DFT results

[r2SCAN+rVV10] HfO2 in the tetragonal P42/nmc phase with 3.12% tellurium substitution on the cation sublattice, fully relaxed Hf31TeO64 supercell, one special quasi-random structure: effective coordination number of Te = 4.7, mean bond length of Te = 2.072 Å, effective coordination number of Hf = 6.5, mean bond length of Hf = 2.131 Å, effective coordination number of O = 3.2, mean bond length of O = 2.130 Å